crystal, space group, system, functional, result
Li2W4O8I3Br7, P-1, -, r²SCAN+rVV10, E_f -1.5 eV atom⁻¹
NbW3, R-3m, (11-20)-oriented surface, r2SCAN, specific surface energy 3.2 J m-2
Cs2RbInBiAs, Ima2, (121)-oriented surface, r²SCAN+rVV10, specific surface energy 0.3 J m-2
CdGe6Te7, R3m, -, "AMSET without the carriers' screening of phonons (r²SCAN's bands fitted to HSE06's, with spin-orbit coupling)", hole drift mobility μ computed using AMSET at a carrier density of 10¹⁹ cm⁻³ and 600 K 19 cm²/Vs
BaZn(O2)2, F222, -, HSE06, calculated minimum direct energy gap 3.98 eV; calculated E_gap with SO coupling 3.98 eV; ρ 5.21 g/cm^3; formation energy ΔE_cp relative to the most competing phases 233 meV/atom
Na4ZnP2, R-3m, -, G0W0 with spin-orbit coupling, calculated energy band gap 2.2 eV
LaP3N6, Pbca, -, r2SCAN, bulk modulus 116 GPa
Cs4Ba3Bi(CO3)4SeF3, Pmm2, (010)-oriented surface, r²SCAN+rVV10, specific surface energy 0.3 J m-2
YGeAsO6, P-31c, -, r2SCAN, G 92 GPa; E-modulus 236 GPa
Ba2HfNbO6, Fm-3m, -, PBEsol, bulk modulus 178 GPa
CsFeAl2F9, C2/c, -, r2SCAN, ρ 4.06 g/cm^3; formation energy ΔE_cp relative to the most competing phases 7 meV/atom; E_coh per atom 5.01 eV atom⁻¹
CrV2O4, Imma, -, r²SCAN+U, bulk modulus 196 GPa
Hg3In2, I-43d, -, r2SCAN, ⟨ε_2^inter⟩ (λ = 800–2500 nm) 70.2; average C_abs/V of a small sphere in water (λ = 700–1350 nm) 2.4 μm² per μm³; average C_abs/V of a small sphere in water (λ = 400–700 nm) 11.1 μm² per μm³
Sc3Zr2, Cmcm, -, r²SCAN+rVV10, ρ 4.42 g/cm^3; formation energy ΔE_cp relative to the most competing phases 25 meV/atom; E_coh per atom 4.90 eV atom⁻¹; DOS at the Fermi level 1.32 per eV per atom
Sc3Zr2N4, R-3m, -, r2SCAN, ρ 5.23 g/cm^3; formation energy ΔE_cp relative to the most competing phases 60 meV/atom; E_coh per atom 6.59 eV atom⁻¹; DOS at the Fermi level 0.32 per eV per atom
ScMn2Ge2, I4/mmm, -, r2SCAN, ρ 5.99 g/cm^3; formation energy ΔE_cp relative to the most competing phases 36 meV/atom; E_coh per atom 4.09 eV atom⁻¹; DOS at the Fermi level 0.67 per eV per atom